Simulation summary

Calculations on the recoil ejection of O from the surface of aminated monoclinic HfO2(001) with 3.8 bridging NH2 per 100 Å² and 3.8 bridging OH per 100 Å² (O knocked outward at 0° to the surface normal, starting 1.25 Å below the highest atom, 2 O-Hf bonds to the substrate, 1.06 nm² supercell at 0 K) with DFT-r2SCAN yield a mean length of its O–Hf bonds with the surface prior to the kick of 2.00 Å, a q_Bader of the kicked O (before the kick) of -1.25 e and an avg. Bader charge (bonded Hf neighbors, pre-kick) of 2.58 e.